Simulation summary

Formula, Space group, Case, Functional, Remark, Result, measured
Cd2Zn4S3Te3, "Cm, monoclinic", +2% biaxial strain in the (001) plane, PBE, doubtful, directionally averaged hole effective mass (harmonic mean) 0.203 m_e, -
ordered Hf0.25Zr0.75O2, "Pmm2, orthorhombic", -2% biaxial strain in the (100) plane, PBEsol, doubtful, directionally averaged hole effective mass (harmonic mean) 1.411 m_e, -
tetragonal tungsten trioxide, "P4/nmm, tetragonal", +0.75% biaxial strain in the (001) plane, PBEsol, doubtful, directionally averaged hole effective mass (harmonic mean) 1.677 m_e, -
ordered GaSe0.5S0.5, "R3m, rhombohedral", -, LDA, -, directionally averaged hole effective mass (harmonic mean) 0.275 m_e, -
BiSc5Se2Te7, -, 2D form, r2SCAN, -, directionally averaged hole effective mass (harmonic mean) 0.339 m_e, -
gallium nitride (GaN), -, +1% biaxial strain in the (0001) plane, r2SCAN, -, directionally averaged hole effective mass (harmonic mean) 0.427 m_e; strain energy E_s 3.124 meV/atom; ⟨σ_∥⟩ (tension positive) 4.333 GPa, unstrained GaN (P63mc): hole mass 0.6 m_e (density-of-states)
Si2GeO6, "C2, monoclinic", +1.5% biaxial strain in the (001) plane, PBE, doubtful, directionally averaged hole effective mass (harmonic mean) 3.522 m_e, -
ordered In0.5Sc0.5N, "R3m, rhombohedral", -, r2SCAN, -, directionally averaged hole effective mass (harmonic mean) 0.915 m_e, -
Ca2TiGeN4, "I-4, tetragonal", -3% biaxial strain in the (001) plane, PBE, doubtful, directionally averaged hole effective mass (harmonic mean) 2.027 m_e, -
Li6SbAsO8, "P2, monoclinic", -, PBEsol, doubtful, directionally averaged hole effective mass (harmonic mean) 2.801 m_e, -
ordered In0.5Ga0.5S0.125Se0.875, "Pm, monoclinic", -, PBE+D3(BJ), -, directionally averaged hole effective mass (harmonic mean) 0.160 m_e, -
ordered Mg0.5Zn0.5Al2O4, "F-43m, cubic", -, PBE, doubtful, directionally averaged hole effective mass (harmonic mean) 1.074 m_e, -
Ga2BP3, "Imm2, orthorhombic", -1.5% biaxial strain in the (001) plane, RPBE, -, directionally averaged hole effective mass (harmonic mean) 0.252 m_e, -
SnZrTi2O8, "Pmm2, orthorhombic", -, PBEsol, -, directionally averaged hole effective mass (harmonic mean) 1.109 m_e, -
rhombohedral aluminum fluoride, -, -, mBJ, doubtful, directionally averaged hole effective mass (harmonic mean) 4.037 m_e, -
Mg2HfSnO6, "Fm-3m, cubic", at 4.5 GPa, r2SCAN, doubtful, directionally averaged hole effective mass (harmonic mean) 1.425 m_e, -
molybdenum trioxide (MoO3), "Ama2, orthorhombic", -, PBE+D3(BJ), doubtful, directionally averaged hole effective mass (harmonic mean) 2.887 m_e, -
cubic VFeSb, -, on the lattice of NbFeSb, MS2, "doubtful: the cells may be in different spin or electronic states, so their differences needn't come from the stated change", directionally averaged hole effective mass (harmonic mean) 0.668 m_e, -
ordered AlP0.2As0.4Sb0.4, "Cm, monoclinic", "+2.4% uniaxial strain along [001], other dimensions held", r2SCAN, doubtful, directionally averaged hole effective mass (harmonic mean) 0.349 m_e, -
PbBi2ZrO6, "R3, rhombohedral", -, PW91, -, directionally averaged hole effective mass (harmonic mean) 0.835 m_e, -
ordered Na0.5Li0.5H, "P4/mmm, tetragonal", "+2% biaxial strain in the (001) plane, other dimensions held", PBEsol, -, directionally averaged hole effective mass (harmonic mean) 0.675 m_e; strain energy E_s 1.195 meV/atom; ⟨σ_∥⟩ (tension positive) 1.400 GPa, -
K2BiAsSnS6, "P3, trigonal", +1% biaxial strain in the (0001) plane, LDA, -, directionally averaged hole effective mass (harmonic mean) 0.818 m_e; strain energy E_s 1.200 meV/atom; ⟨σ_∥⟩ (tension positive) 0.809 GPa, -
Hf2ZrSiO8, C222, on the lattice of Hf2ZrTiO8, PBEsol, doubtful, directionally averaged hole effective mass (harmonic mean) 3.805 m_e, -
Hf2ZrS6, -, sheet, PBE, -, directionally averaged hole effective mass (harmonic mean) 0.249 m_e, -